Formula & Symmetry & Case & measured & Method & Remark & E$_{vac}$ − E$_{CBM}$ [eV] \\
\hline
BaSrCa2Sb2O & I4mm & (100) surface, 4.8 Å film & - & HSE06 & - & 1.5 \\
(0 1 0)-oriented BeZnS$_{2}$ surface & Pmn2$_{1}$ & film 14.5 angstroms in thickness & - & SCAN & - & 2.9 \\
(1 1 0)-oriented KIn$_{2}$ClBr$_{2}$ surface & I4/mmm & film 6.4 angstroms in thickness & - & HLE16 & - & 2.0 \\
Mg$_{2}$GeO$_{4}$ (magnesium orthogermanate) & Fddd & (0 0 1) facet, film 8.1 angstroms in thickness & - & PBEsol & - & 3.8 \\
SnZnSe$_{2}$ & P6$_{3}$mc & 2D sheet, 3-layer & - & r2SCAN & doubtful & 6.4 \\
AlSe (aluminum monoselenide) & P6$_{3}$mc & 2D sheet, 4-layer & - & rev-vdW-DF2 & - & 4.2 \\
CsO3Cl & R3m & (11-20) surface, 9.5 Å film & - & PBEsol & - & 1.1 \\
(0 1 0)-oriented orthorhombic-II hafnium oxide surface & - & film 4.9 angstroms in thickness & HfO2 (phase not stated): electron affinity = 2.7 eV & PBEsol & - & 3.0 \\
K4ThO4 & C2/m & (010) surface, 5.6 Å film & - & r2SCAN & - & 1.4 \\
(11$\bar{2}$0)-oriented CaAlAsO surface & P6$_{3}$mc & film 5.8 angstroms in thickness & - & LDA & - & 3.1 \\
(1 0 0)-oriented BaYNO surface & Pca2$_{1}$ & film 7.1 angstroms in thickness & - & HSE06 & - & 1.3 \\
(1 0 0)-oriented In$_{2}$PAs surface & Pca2$_{1}$ & film 7.3 angstroms in thickness & - & PBEsol & - & 3.9 \\
Sn$_{3}$S$_{4}$Se$_{2}$ & C2/m & 2D sheet, 1-layer & - & HSE06@PBE & - & 4.9 \\
(11$\bar{2}$0)-oriented NaLuSe$_{2}$ surface & R$\bar{3}$m & film 6.0 angstroms in thickness & - & LDA & - & 3.4 \\
CsAcS2 & R-3m & (11-20) surface, 6.6 Å film & - & PBEsol & - & 2.0 \\
(1 0 0)-oriented Al$_{5}$P$_{3}$Sb$_{2}$ surface & Imm2 & film 6.1 angstroms in thickness & - & HISS & - & 4.9 \\
Mg5SSe4 & Immm & (010) surface, 5.4 Å film & - & HLE17 & - & 3.6 \\
SrZnO$_{2}$ (strontium zinc oxide) & Pnma & (1 0 0) facet, film 5.8 angstroms in thickness & - & HSE06 & doubtful: the cells may differ in a second way, such as a distortion that only some of them made, so their differences needn't come from the stated change & 3.0 \\
(0 1 0)-oriented Bi$_{2}$AsS$_{2}$ surface & C2/m & film 6.1 angstroms in thickness & - & PBEsol & - & 4.5 \\
(0 0 1)-oriented Rb$_{2}$MoO$_{2}$S$_{2}$ surface & C2/c & film 8.4 angstroms in thickness & - & optB88-vdW & - & 3.3 \\
Li4OBr2 & I4/mmm & (100) surface, 7.8 Å film & - & HSE06 & - & 1.5 \\
(0 0 1)-oriented BeAs$_{2}$ surface & P2$_{1}$/c & film 11.0 angstroms in thickness & - & r2SCAN & - & 4.9 \\
(1 0 0)-oriented WTiO$_{4}$ surface & P2$_{1}$2$_{1}$2 & film 4.6 angstroms in thickness & - & HISS & doubtful: this k-mesh is coarse for a metal & 4.7 \\
GaAl$_{2}$N$_{3}$ & - & thin (010)-oriented layer, ~14 Å thick ({110} of the parent cubic lattice), outermost Al replaced by In & - & AM05 & - & 3.6 \\